Computed values

[r2SCAN] Bi₂InS₄ [Pbam]: average Bi Bader charge = 1.18 e, average In Bader charge = 1.40 e, average S Bader charge = -0.94 e
[r2SCAN] FeGa₄RhY₂ [Amm2]: total magnetic moment per atom = 0.00 Bohr magnetons per atom
[r²SCAN+rVV10] SbSn₂ [I4/mmm]: interband ε2 at 0.5 eV = 52, interband ε2 at 0.75 eV = 69, interband ε2 at 1 eV = 90, interband ε2 at 1.25 eV = 56, interband ε2 at 1.5 eV = 38, interband ε2 at 2 eV = 41
[r²SCAN shifted to the HSE06 gap] BaFr₂Nb₂O₇ [C2/m]: refractive index at 589 nm nearly normal to the bc plane = 2.06, refractive index at 589 nm for light polarized along b = 2.11, RI at 589 nm (9° from the c axis) = 2.17